Simulation summary

OPd in Fm-3m / MACE-MPA-0 (machine-learned potential) / ΔE relative to P42/mmc: 458.6 meV atom⁻¹